{"formula": "Eu2InC", "sg": "P4/mmm", "xc": "r2SCAN meta-GGA", "net magnetic moment [μB/atom]": 1.8}
{"formula": "NbSBr", "sg": "Imm2", "xc": "HSE06 hybrid DFT", "calculated least direct gap [eV]": 0.85}